Relaxed structures from a DFT study of a Si vacancy near the interface of SiO2 on the polar faces of 4H-SiC (model 3)

They can include metastable forms and reference structures, such as a clean host or a free molecule. Learned potentials proposed many of the starting structures, and made any amorphous part.

A periodic cell (C182H16O124Si237, charge +1, net moment 1 μB), relaxed in HSE06:
559
Lattice="10.6704 11.089 0 -11.524 11.089 0 -0.2774 0.1456 26.3739" pbc="T T T"
C 4.12 4.499 0.612
C 3.271 7.49 0.602
C 3.687 15.579 0.62
C 2.848 18.567 0.593
C -0.967 3.016 0.747
C -5.59 9.64 0.69
C 5.504 9.653 0.692
C -3.493 11.874 0.682
C 7.606 11.882 0.681
C -6.496 12.615 0.708
C 4.6 12.615 0.72
C -1.394 14.099 0.738
C -4.387 14.856 0.676
C 6.702 14.852 0.698
C 0.036 0.056 0.758
C 1.955 2.185 0.759
C 1.154 5.222 0.764
C -1.799 5.969 0.807
C -4.786 6.706 0.779
C 6.311 6.715 0.769
C 0.333 8.171 0.812
C -2.583 8.979 0.823
C 8.511 8.976 0.823
C -8.687 10.413 0.838
C 2.407 10.411 0.848
C -0.39 11.141 0.762
C 1.53 13.269 0.764
C 0.725 16.308 0.755
C -2.23 17.059 0.796
C -0.093 19.263 0.799
Si -7.812 13.843 1.241
Si -2.252 4.244 1.334
Si 2.866 5.744 1.275
Si -6.088 7.937 1.311
Si 5.009 7.946 1.307
Si -6.911 10.883 1.285
Si 4.182 10.886 1.298
Si -1.753 12.351 1.282
Si 9.345 12.356 1.287
Si -4.786 13.117 1.309
Si 6.308 13.116 1.324
Si 3.284 13.838 1.254
Si 0.299 14.585 1.346
Si -2.675 15.332 1.321
Si -5.675 16.073 1.303
Si 5.415 16.069 1.318
Si 2.436 16.827 1.274
Si 0.726 3.499 1.354
Si -0.104 6.456 1.388
Si -3.069 7.204 1.359
Si 2.027 8.659 1.392
Si -0.868 9.444 1.421
Si -3.922 10.179 1.374
Si 7.176 10.185 1.37
Si -0.533 17.546 1.371
Si -3.496 18.295 1.357
Si 1.603 19.747 1.374
Si -1.296 20.536 1.413
Si -9.9 11.634 1.63
Si 1.195 11.632 1.635
C 0.749 3.5 3.247
C -2.241 4.237 3.229
C 2.887 5.729 3.191
C -3.078 7.214 3.244
C -6.088 7.939 3.207
C 5.008 7.942 3.207
C -3.929 10.158 3.245
C 7.167 10.162 3.246
C -6.929 10.887 3.202
C 4.167 10.886 3.212
C -1.793 12.361 3.205
C 9.304 12.366 3.213
C -4.795 13.109 3.199
C 6.301 13.109 3.212
C 3.295 13.848 3.178
C -7.801 13.851 3.171
C 0.322 14.585 3.237
C -2.667 15.325 3.215
C -5.663 16.069 3.196
C 5.43 16.067 3.207
C 2.457 16.819 3.185
C -3.508 18.306 3.24
C -0.093 6.457 3.273
C 2.04 8.661 3.28
C -0.918 9.422 3.298
C -0.524 17.55 3.255
C 1.614 19.756 3.263
C -1.346 20.517 3.291
C -9.909 11.635 3.423
C 1.188 11.627 3.425
Si 2.462 4.002 3.836
Si -3.522 5.474 3.844
Si 4.585 6.215 3.833
Si -5.221 11.383 3.842
Si -3.081 13.596 3.83
Si 8.012 13.598 3.845
Si -6.084 14.343 3.811
Si 5.009 14.343 3.827
Si 2.032 15.09 3.832
Si -3.943 16.564 3.83
Si 4.156 17.303 3.836
Si 0.312 1.796 3.917
Si -0.531 4.736 3.874
Si 1.616 6.938 3.89
Si -1.368 7.693 3.893
Si -4.373 8.429 3.852
Si 6.72 8.433 3.853
Si -7.354 9.167 3.861
Si 3.742 9.167 3.872
Si -2.216 10.649 3.876
Si 8.879 10.654 3.878
Si 5.874 11.385 3.852
Si -8.177 12.138 3.887
Si 2.917 12.136 3.894
Si -0.115 12.88 3.91
Si -0.956 15.825 3.857
Si 1.184 18.034 3.87
Si -1.797 18.787 3.879
Si 0.342 20.976 3.947
Si 0.77 9.881 3.959
C 2.47 3.998 5.748
C -3.518 5.474 5.74
C 4.593 6.212 5.736
C -4.373 8.423 5.746
C -5.219 11.377 5.735
C 5.873 11.382 5.746
C -3.08 13.598 5.728
C 8.011 13.602 5.743
C -6.073 14.341 5.713
C 5.017 14.343 5.725
C 2.039 15.089 5.735
C -0.944 15.829 5.749
C -3.935 16.564 5.726
C 4.161 17.304 5.732
C 0.324 1.796 5.802
C -0.521 4.74 5.77
C 1.626 6.938 5.795
C -1.369 7.689 5.786
C 6.716 8.427 5.751
C -7.356 9.171 5.756
C 3.739 9.17 5.768
C 0.767 9.892 5.834
C -2.225 10.643 5.767
C 8.868 10.65 5.771
C -8.189 12.137 5.779
C 2.903 12.132 5.779
C -0.103 12.874 5.789
C 1.187 18.042 5.763
C -1.801 18.788 5.769
C 0.337 20.994 5.822
Si -4.79 13.102 6.33
Si -2.648 15.33 6.34
Si -5.643 16.068 6.321
Si 0.763 3.524 6.402
Si -2.233 4.243 6.362
Si 2.909 5.705 6.396
Si -0.086 6.459 6.41
Si -3.085 7.196 6.372
Si -6.081 7.932 6.369
Si 5.006 7.933 6.38
Si 2.048 8.661 6.431
Si -0.951 9.411 6.419
Si -3.937 10.142 6.365
Si 7.154 10.149 6.373
Si -6.92 10.888 6.374
Si 4.172 10.893 6.386
Si -9.91 11.646 6.404
Si 1.187 11.638 6.408
Si -1.805 12.369 6.378
Si 9.286 12.377 6.388
Si 6.297 13.11 6.352
Si -7.769 13.866 6.363
Si 3.316 13.862 6.37
Si 0.337 14.601 6.381
Si 5.44 16.071 6.35
Si 2.462 16.81 6.373
Si -0.518 17.555 6.381
Si -3.512 18.292 6.357
Si 1.616 19.759 6.407
Si -1.379 20.508 6.41
C -2.222 4.25 8.244
C -4.79 13.095 8.212
C 6.294 13.106 8.234
C -2.632 15.334 8.219
C -5.615 16.069 8.211
C 5.437 16.072 8.236
C -3.506 18.296 8.24
C -1.379 1.287 8.265
C 0.775 3.536 8.305
C 2.929 5.687 8.323
C -0.068 6.468 8.307
C -3.076 7.198 8.255
C -6.085 7.929 8.258
C 4.99 7.921 8.278
C 2.041 8.655 8.327
C -0.952 9.418 8.308
C -3.937 10.133 8.253
C 7.15 10.139 8.262
C -6.93 10.883 8.257
C 4.16 10.887 8.267
C 1.18 11.637 8.301
C -9.912 11.654 8.3
C -1.802 12.365 8.252
C -7.765 13.859 8.266
C 3.309 13.86 8.251
C 0.343 14.601 8.27
C 2.457 16.814 8.264
C -0.513 17.567 8.272
C 1.61 19.767 8.297
C -1.378 20.515 8.302
Si -3.941 3.751 8.834
Si 6.314 6.719 8.837
Si -3.504 11.859 8.848
Si -6.499 12.606 8.845
Si -4.331 14.821 8.793
Si -0.107 0.066 8.927
Si 2.049 2.294 8.907
Si -0.945 3.013 8.878
Si -1.789 5.978 8.887
Si -4.786 6.708 8.866
Si -2.653 8.911 8.921
Si 8.442 8.92 8.911
Si -5.648 9.649 8.876
Si 5.434 9.649 8.884
Si -8.638 10.404 8.908
Si 2.458 10.395 8.92
Si -0.533 11.144 8.93
Si 7.58 11.872 8.864
Si 4.576 12.623 8.87
Si 1.618 13.368 8.917
Si -1.364 14.087 8.861
Si -7.282 15.556 8.881
Si 3.725 15.577 8.885
Si 0.756 16.328 8.906
Si -2.219 17.069 8.862
Si 2.88 18.527 8.918
Si -0.098 19.288 8.939
Si 1.225 5.261 8.974
Si 3.288 7.398 8.98
Si 0.324 8.198 8.96
C -4.349 14.813 10.649
C -3.938 3.752 10.695
C -4.783 6.715 10.742
C -3.516 11.847 10.72
C 7.572 11.855 10.737
C -6.512 12.62 10.726
C -1.376 14.08 10.738
C -2.216 17.073 10.743
C -5.251 17.774 10.705
C -0.114 0.083 10.837
C 2.071 2.344 10.81
C -0.923 3.025 10.753
C -1.775 5.986 10.77
C -2.651 8.905 10.833
C -5.659 9.65 10.76
C 5.4 9.609 10.765
C -8.647 10.42 10.803
C 2.445 10.398 10.809
C -0.549 11.16 10.84
C 4.561 12.618 10.752
C 1.614 13.378 10.824
C 3.711 15.579 10.776
C 0.741 16.336 10.805
C 2.863 18.528 10.827
C -3.086 19.989 10.821
C 1.31 5.355 10.912
C 3.181 7.274 10.928
C 0.311 8.228 10.876
C -0.1 19.306 10.858
Si -5.654 16.02 11.18
Si -2.223 4.254 11.304
Si -5.23 4.986 11.298
Si -4.784 13.092 11.258
Si 6.286 13.109 11.28
Si -2.637 15.336 11.279
Si 0.767 3.583 11.416
Si -3.08 7.161 11.436
Si -6.082 7.917 11.384
Si 4.955 7.862 11.386
Si -3.948 10.135 11.38
Si 7.128 10.124 11.379
Si -6.929 10.88 11.381
Si 4.156 10.886 11.387
Si -9.918 11.664 11.431
Si 1.17 11.651 11.436
Si -1.861 12.387 11.419
Si 9.241 12.4 11.432
Si 0.308 14.609 11.402
Si -3.521 18.237 11.405
Si -0.098 6.511 11.491
Si -9.058 8.705 11.486
Si 2.014 8.7 11.505
Si -0.967 9.451 11.52
Si -7.747 13.797 11.453
Si 3.328 13.869 11.465
Si 2.437 16.796 11.47
Si -0.522 17.573 11.452
Si -1.385 20.533 11.509
C 2.529 6.009 11.626
C -5.757 16.053 12.99
C -2.213 4.263 13.119
C -4.827 13.092 13.061
C 6.274 13.088 13.09
C -2.641 15.357 13.094
C 5.412 16.085 13.11
C 2.777 5.762 13.181
C 5 7.881 13.242
C 7.119 10.107 13.249
C 0.678 3.543 13.27
C -6.086 7.892 13.255
C -3.972 10.119 13.252
C -6.918 10.9 13.257
C 4.173 10.892 13.264
C -9.933 11.706 13.305
C 1.161 11.699 13.316
C -1.936 12.411 13.346
C 0.261 14.625 13.28
C -3.532 18.194 13.315
C -0.096 6.514 13.406
C -3.089 7.116 13.359
C -9.031 8.743 13.418
C 2.052 8.762 13.417
C 9.173 12.403 13.363
C -7.747 13.912 13.373
C 3.354 13.883 13.441
C 2.42 16.779 13.427
C -0.508 17.59 13.371
C -0.963 9.481 13.477
C -1.386 20.559 13.467
Si 4.544 6.139 13.733
Si 0.225 1.826 13.839
Si 6.712 8.347 13.811
Si -4.375 8.361 13.834
Si -5.208 11.432 13.76
Si 5.879 11.423 13.767
Si -0.206 12.905 13.833
Si -3.269 13.767 13.827
Si -5.901 14.402 13.826
Si -4.039 16.367 13.779
Si -2.836 2.667 13.855
Si 2.358 3.981 13.926
Si -0.622 4.78 13.885
Si -3.582 5.273 13.87
Si 3.831 9.174 13.943
Si -8.18 12.129 13.881
Si 2.918 12.126 13.911
Si 5.205 14.399 13.877
Si -1.036 15.864 13.873
Si 4.19 17.237 13.855
Si 1.623 7.046 14.003
Si -1.415 7.709 14.024
Si -7.256 9.174 13.952
Si -2.338 10.679 13.991
Si 8.756 10.664 13.989
Si 1.944 15.016 14.029
Si 1.208 18.103 14.027
Si -1.839 18.776 13.989
Si -10.303 10.017 14.059
Si 0.784 10.023 14.067
C -4.428 14.873 15.026
C -3.955 3.741 15.091
O 4.649 5.833 15.348
O 0.122 1.956 15.45
O 6.682 8.195 15.428
O 6.006 11.621 15.383
O -5.072 11.676 15.369
O -0.355 12.975 15.443
O -0.967 4.8 15.507
O -6.25 5.944 15.462
H -1.442 7.686 15.505
O -4.408 8.263 15.457
O 2.98 11.944 15.531
O -8.088 11.983 15.499
O -1.36 15.924 15.497
H -1.887 18.741 15.469
O 2.096 3.732 15.571
O 1.889 7.231 15.62
O 4.223 9.149 15.561
O -6.879 9.167 15.577
O -2.655 10.685 15.621
O 8.435 10.653 15.619
O -10.084 10.315 15.693
O 0.997 10.267 15.71
O 1.603 14.739 15.656
O 1.337 18.322 15.658
H -4.437 14.912 16.11
H -3.954 3.736 16.175
Si 5.526 8.69 16.447
Si -3.998 11.114 16.442
Si 7.084 11.057 16.445
Si 1.085 2.756 16.469
Si -5.563 8.755 16.477
Si 0.569 13.756 16.507
Si -9.115 11.324 16.57
Si 1.957 11.278 16.591
Si 4.601 5.96 16.962
Si -0.603 4.944 17.075
Si -1.035 15.992 17.082
Si 4.267 17.14 17.059
Si 1.848 6.806 17.186
O 6.284 9.879 17.247
Si 1.423 17.864 17.211
O 0.454 6.092 17.32
O -4.819 9.965 17.255
O -9.751 12.645 17.285
O 1.262 12.559 17.322
O 5.145 7.435 17.386
O 0.137 16.99 17.449
O 0.145 3.572 17.494
O 3.086 5.82 17.466
O -5.909 7.542 17.483
O 7.454 12.234 17.462
O -3.609 12.29 17.453
O -0.439 14.545 17.492
O 2.73 16.969 17.459
O -6.105 15.866 17.675
O -8.399 10.581 17.794
O 2.71 10.555 17.807
O 5.065 15.96 17.792
O -2.213 16.602 18.013
O -1.772 5.458 18.071
O 1.851 7.854 18.416
O 1.396 18.943 18.411
Si 7.156 12.73 18.948
Si -3.925 12.773 18.941
O -4.511 14.277 18.942
O 6.6 14.246 18.964
Si -5.835 15.185 19.12
Si 5.307 15.19 19.191
O -0.566 7.644 19.427
Si -8.524 10.549 19.411
Si 2.585 10.545 19.422
Si -1.903 17.373 19.436
O -1.011 18.743 19.42
Si -1.467 6.281 19.467
O -7.071 14.26 19.602
O 4.047 14.277 19.635
Si 0.929 8.224 19.715
O -4.992 11.79 19.67
O 6.077 11.766 19.686
Si 0.485 19.314 19.714
O -9.94 9.835 19.819
O 1.165 9.835 19.825
O -2.538 12.73 19.775
O 8.554 12.653 19.759
O -7.268 9.633 19.89
O 3.834 9.627 19.915
O -2.914 6.728 20
O -3.348 17.792 19.999
O -8.475 12.038 20.059
O 2.643 12.04 20.058
O -5.569 16.349 20.2
O -5.068 5.214 20.32
O -1.115 16.268 20.337
O -0.69 5.206 20.409
O -5.236 7.868 20.489
O 5.881 7.884 20.511
Si -7.685 13.28 20.747
Si -4.766 17.638 20.744
Si -4.318 6.57 20.771
Si 3.419 13.282 20.762
Si -6.326 8.947 21.013
Si 4.777 8.946 21.039
O 1.378 7.639 21.166
O 0.937 18.723 21.164
Si -5.246 11.703 21.279
Si 5.842 11.698 21.299
Si 8.633 12.732 21.365
Si -2.478 12.798 21.383
O -6.503 12.64 21.649
O -5.512 10.17 21.716
O 4.596 12.645 21.675
O -8.595 14.16 21.744
O 2.49 14.151 21.749
O -1.619 3.125 21.784
Si -0.74 4.464 21.841
O 5.575 10.171 21.753
O -2.106 14.291 21.824
Si -1.17 15.6 21.805
O -7.288 8.153 22.028
O 9.678 11.68 21.991
O -1.412 11.768 22.012
O -3.929 12.343 21.966
O 7.174 12.328 21.966
O 2.796 5.715 22.105
O 3.82 8.143 22.05
O 2.375 16.799 22.089
O -3.98 6.41 22.348
Si 2.476 7.291 22.304
O -4.451 17.379 22.318
Si 2.05 18.375 22.291
O 0.267 15.257 22.426
O 0.706 4.153 22.458
Si 2.306 4.266 22.627
Si 1.866 15.356 22.618
O -1.506 5.445 22.843
O -1.887 16.677 22.751
O 8.798 9.575 23.28
O -2.354 9.668 23.283
Si -2.869 6.007 23.438
Si 9.506 11.021 23.448
Si -3.301 17.041 23.394
Si -1.601 11.09 23.459
O 2.023 7.617 23.863
O 1.615 18.678 23.86
O -11.222 11.053 24.123
O -0.132 11.057 24.129
O 2.722 4.194 24.207
O 2.263 15.283 24.203
O -2.38 7.296 24.261
O -2.966 18.315 24.305
Si -3.01 8.742 24.434
O -3.723 15.918 24.45
Si -3.47 19.811 24.434
O -3.452 5.018 24.545
O 6.447 8.692 24.523
O 8.576 11.853 24.461
O -2.502 11.952 24.479
O -4.611 8.592 24.563
O 4.814 15.126 24.649
O -6.236 15.263 24.616
O -7.107 9.078 24.697
O 3.953 9.131 24.709
O -5.116 11.064 24.678
O 5.91 11.169 24.706
O -4.463 13.481 24.688
O 6.816 13.567 24.677
O 4.069 6.422 24.777
O 3.664 17.462 24.775
Si 3.917 4.838 25.115
Si -7.909 7.706 25.055
Si 3.165 7.749 25.061
Si 3.476 15.882 25.12
Si -5.691 9.645 25.212
Si 5.37 9.717 25.208
Si -3.941 12.069 25.205
Si 7.164 12.099 25.2
Si -4.768 14.954 25.194
Si 6.313 14.974 25.221
Si -10.703 11.493 25.576
Si 0.396 11.485 25.582
O 1.361 1.974 25.735
O 0.945 13.051 25.739
O -2.529 9.413 25.816
O 8.568 9.373 25.812
O 1.737 10.546 25.815
O -9.354 10.562 25.806
H -1.208 3.185 26.024
H 0.819 5.36 26.041
H 6.053 6.869 26.048
H -6.767 12.743 25.984
H 4.327 12.743 25.996
H -1.634 14.266 26.014
H 0.396 16.445 26.031
H -2.04 6.135 26.091
H -5.042 6.849 26.058
H 0.055 8.324 26.09
H -2.482 17.227 26.08
H -0.373 19.423 26.076
